First-principles data

Ba<sub>2</sub>CaTe<sub>3</sub> (barium calcium telluride) (P-3m1, #164)
functional: RPA@r²SCAN
enthalpy of formation: -2.01 eV/atom

Co2 Ge1 Ni1 Si2 (P4/mmm, #123)
functional: MS0
remark: doubtful: it includes the strain energy of another functional's geometry
enthalpy of formation: -0.21 eV/atom

Bi1 P4 S4 Sb3 (P1, #1)
functional: DFT (LDA)
enthalpy of formation: -0.06 eV/atom

BaZnSb<sub>2</sub> (barium zinc antimonide) (P4/nmm, #129)
functional: DFT-HSE06
enthalpy of formation: -0.72 eV/atom